intermetallic Mn2Fe3 (space group Fmmm), +2.4% uniaxial strain along [010]; PET-OMat-S (machine-learned potential); energy relative to the unstrained cell 4.221 meV/atom; uniaxial stress, positive in tension 5.054 GPa
TaTiSiGe (space group Pmmm), +1% uniaxial strain along [100]; PET-OMAD-S (machine-learned potential); energy relative to the unstrained cell 0.470 meV/atom; uniaxial stress, positive in tension 0.900 GPa